DFT results

TaNbWMo in F-43m, no. 216 by r²SCAN => V/N 16.7 Å³ per atom